r²SCAN+rVV10 gives TiSi₂(001) [Fddd] with a monoclinic Ni₃Sn₄(001) overlayer a work of separation of 2.57 J/m², a shortest distance across of 2.30 Å and a contact potential of 0.72 eV. r²SCAN+rVV10 predicts that InSe(0001) [P6₃/mmc] with an orthorhombic Ag₂O₃(110) overlayer has a work of separation of 1.12 J/m², a shortest distance across of 1.75 Å and an interface dipole of 1.93 eV. r²SCAN+rVV10 gives cubic PbS(100) with a cubic MgAu(110) overlayer (remark: this method failed a lab check: work of separation) a work of separation of 0.80 J/m². r²SCAN+rVV10 gives trigonal Mg₃Nb₆O₁₁(112̄0) with a cubic YZn(110) overlayer (remark: this method failed a lab check: work of separation) a work of separation of 2.60 J/m².